Computed values

* Sc5GeTe4 (I4/m), (110) surface, 12.9 Å film: r2SCAN average nearest-neighbor distance 2.760 Å, film thickness (nucleus to nucleus) 12.04 Å, minimum nearest-neighbour distance 2.586 Å
* (110) tetragonal YScCu surface (I4mm), 9.4 Å film: r2SCAN average nearest-neighbor distance 2.689 Å, film thickness (nucleus to nucleus) 7.286 Å, minimum nearest-neighbour distance 2.578 Å
* (101) tetragonal Ti2VIr3 surface (P4/mmm), 11.0 Å film: r2SCAN average nearest-neighbor distance 2.543 Å, film thickness (nucleus to nucleus) 10.26 Å, minimum nearest-neighbour distance 2.355 Å
* La3GeN, film, in (100) orientation,, about 10 Å thick (on the ordered crystal's own axes), with Gd for the outermost La: PBEsol average nearest-neighbor distance 2.525 Å, z_max − z_min of the atomic positions 9.191 Å, nearest-neighbour separation between a substitutional atom and the host film 2.131 Å
* (110) tetragonal FeCu8 surface (I4/mmm), 10.7 Å film: r2SCAN (remark: not the ground state) average nearest-neighbor distance 2.508 Å, film thickness (nucleus to nucleus) 8.999 Å, minimum nearest-neighbour distance 2.495 Å
* (110) tetragonal Fe2PtPdNi2 surface (P4/mmm), 7.4 Å film: r2SCAN average nearest-neighbor distance 2.458 Å, film thickness (nucleus to nucleus) 5.839 Å, minimum nearest-neighbour distance 2.366 Å
* (010) orthorhombic YScInN3 surface (Pmmn), 9.4 Å film: HSE06 average nearest-neighbor distance 2.275 Å, film thickness (nucleus to nucleus) 7.167 Å, minimum nearest-neighbour distance 2.155 Å
* (100) tetragonal YTiNbIr2 surface (I-4m2), 4.3 Å film: r2SCAN average nearest-neighbor distance 2.478 Å, film thickness (nucleus to nucleus) 2.278 Å, minimum nearest-neighbour distance 2.336 Å
* Ti2Nb2In, film, in (010) orientation,, about 11 Å thick (on the ordered crystal's own axes), with Sn for the outermost In: PBEsol average nearest-neighbor distance 2.697 Å, z_max − z_min of the atomic positions 8.929 Å, nearest-neighbour separation between a substitutional atom and the host film 2.923 Å
* (010) monoclinic MgGa5 surface (C2/m), 8.0 Å film: PBEsol average nearest-neighbor distance 2.839 Å, film thickness (nucleus to nucleus) 6.266 Å, minimum nearest-neighbour distance 2.797 Å
* (100) tetragonal AgCd2AlSe4 surface (I-42m), 9.0 Å film: HSE06 average nearest-neighbor distance 2.449 Å, film thickness (nucleus to nucleus) 9.355 Å, minimum nearest-neighbour distance 2.332 Å
* (10-11) rhombohedral IrPt surface (R-3m), 4.7 Å film: r2SCAN average nearest-neighbor distance 2.610 Å, film thickness (nucleus to nucleus) 3.741 Å, minimum nearest-neighbour distance 2.576 Å
* (100) orthorhombic RbLiBr2 surface (Immm), 6.4 Å film: HSE06 average nearest-neighbor distance 2.674 Å, film thickness (nucleus to nucleus) 4.282 Å, minimum nearest-neighbour distance 2.383 Å
* (11-20) rhombohedral Zr2Ti2C3N surface (R-3m), 7.9 Å film: r2SCAN average nearest-neighbor distance 2.136 Å, film thickness (nucleus to nucleus) 6.542 Å, minimum nearest-neighbour distance 2.012 Å
* rhombohedral ScGeBiTe4 (R3m), two-dimensional crystal, 1 layer: r2SCAN+rVV10 average nearest-neighbor distance 2.954 Å, z_max − z_min of the atomic positions 10.68 Å, cell length a 4.244 Å
* (0001) rhombohedral gold surface (R-3m), 4.8 Å film: r2SCAN average nearest-neighbor distance 2.890 Å, film thickness (nucleus to nucleus) 2.580 Å, minimum nearest-neighbour distance 2.890 Å
* ScMnSi, film, in (100) orientation,, about 8 Å thick (on the ordered crystal's own axes), with Cr for the outermost Mn: PBEsol average nearest-neighbor distance 2.485 Å, z_max − z_min of the atomic positions 5.664 Å, nearest-neighbour separation between a substitutional atom and the host film 2.391 Å
* MnCo8 (I4/mmm), (001) surface, 6.9 Å film: r2SCAN average nearest-neighbor distance 2.428 Å, film thickness (nucleus to nucleus) 5.604 Å, minimum nearest-neighbour distance 2.408 Å
* (11-20) trigonal TiSi2C3 surface (P3m1), 7.8 Å film: r2SCAN average nearest-neighbor distance 1.864 Å, film thickness (nucleus to nucleus) 6.633 Å, minimum nearest-neighbour distance 1.791 Å
* (110) rock salt zirconium(III) nitride surface, 9.7 Å film: r2SCAN average nearest-neighbor distance 2.211 Å, film thickness (nucleus to nucleus) 7.914 Å, minimum nearest-neighbour distance 2.164 Å
* (11-20) rhombohedral FeCo2Ni2 surface (R3m), 6.1 Å film: r2SCAN average nearest-neighbor distance 2.356 Å, film thickness (nucleus to nucleus) 5.161 Å, minimum nearest-neighbour distance 2.298 Å
* Ga2Al2N3P (R3m), (11-20) surface, 4.9 Å film: r2SCAN average nearest-neighbor distance 1.909 Å, film thickness (nucleus to nucleus) 4.450 Å, minimum nearest-neighbour distance 1.806 Å
* (11-20) rhombohedral Cd5S3Te2 surface (R3m), 8.6 Å film: HSE06 average nearest-neighbor distance 2.580 Å, film thickness (nucleus to nucleus) 7.675 Å, minimum nearest-neighbour distance 2.470 Å
* (110) tetragonal CoNi2Cu surface (P4/mmm), 3.5 Å film: PBEsol average nearest-neighbor distance 2.359 Å, film thickness (nucleus to nucleus) 1.750 Å, minimum nearest-neighbour distance 2.322 Å